Computed values

| compound | symmetry | system | theory | calculated bandgap [eV] |
|---|---|---|---|---|
| NaHS | P21/m | - | DFT-HSE06 | 4.3 |
| LuBr2Cl | P1 | on the lattice of InBr2Cl | DD-r2SCANH | 6.4 |
| PbCd5S6 | R3 | - | AM05 | 1.0 |
| LiPd2Cu9 | P-3m1 | - | HISS | 0.0 |